Calculated properties

alpha-cristobalite SiO2 (101) surface carrying 4.9 × 10¹⁴ single silanols/cm², band of the Si-O stretch of OH bonded to Si (2 modes per cell) at the reacting site before the step Hf-O-H* + GaMe3 → Hf-O-GaMe2* + CH4 (earlier: HfCl4 binds at O-H and loses Cl as HCl, then H2O replaces the grafted group's Cl with OH, releasing HCl (three times)), simulation cell of 1.6 nm² / r2SCAN+rVV10 / mean internuclear distance r of the bonds taking part in the stretch: 1.615 Å / bond-parallel Cartesian force constant k_∥ between the two bonded atoms: 28.1 eV/Å² / band composition (share of the assigned motion): 68 %